1. GeHfSiZr (Pmma, #51): r2SCAN density of states within about 0.4 eV of the Fermi energy 0.384 states/eV per atom
2. AuCu<sub>5</sub>Sn<sub>6</sub> (C2/m, #12): BLYP density of states within about 0.4 eV of the Fermi energy 0.383 states/eV per atom